Si$_{2}$CGe in Pmn2$_{1}$, +2.4% uniaxial strain along [010], other dimensions held by HSE06 → computed band gap 0.0 eV
CaCdZn$_{2}$S$_{4}$ in Amm2, -0.75% uniaxial strain along [100] by vdW-DF-cx → computed band gap 1.6 eV